When the cubic CaSe(100)/tetragonal Ba3In2O6(001) interface is calculated with r2SCAN+rVV10, the work of separation is 1.28 J m⁻², the shortest interatomic distance across the interface is 2.39 angstrom and the interface dipole is 1.90 eV. When Cu2Mg11S12 in P-3m1 is calculated with DD-r2SCANH with spin-orbit coupling, the DD-r²SCANH Eg(min. direct) − Eg(fundamental) is 0.00 eV. We ran r2SCAN+rVV10 with HSE06 band edges on face-centered cubic Pt(100) on cubic AlAs(100), coincidence cell 2 (remark: this method failed a lab check: a barrier's change between two metals on one substrate) and found that its n-type barrier height is 1.26 eV and its p-type barrier height is 0.716 eV. Experimentally, Pt on AlAs has a Schottky barrier for electrons of 1 eV (298 K, vacuum-cleaved surface, photoresponse). We ran r2SCAN+rVV10 on the bct In(110)/cubic SrS(100) interface (remark: this method failed a lab check: work of separation) and found that its work of separation is 0.438 J m⁻². When the hexagonal Zr3Al3C5(0001)/NaCl-type LiI(100) interface is calculated with r2SCAN+rVV10, the shortest interatomic distance across the interface is 2.85 angstrom and the interface dipole is 0.147 eV. When the (11-21) surface of Ta6CoB2 in P-62m (no spin) is calculated with r2SCAN, the surface energy σ is 2.72 J m⁻². When the ZnS0.5Te0.5/In0.625Al0.375P heterojunction on GaAs0.71P0.29(110) is calculated with HSE06 with spin–orbit coupling, the valence band offset of ZnS0.5Te0.5 with respect to In0.625Al0.375P is 0.114 eV, the calculated band gap Eg of ZnS0.5Te0.5 is 2.21 eV and the calculated band gap Eg of In0.625Al0.375P is 1.87 eV. We ran r2SCAN+rVV10 on the rhombohedral YOF(01-12)/tetragonal Bi2O2Se(101) interface, coincidence cell 3 and found that its work of separation is 0.484 J m⁻², its shortest interatomic distance across the interface is 2.45 angstrom and its interface dipole is -0.0775 eV.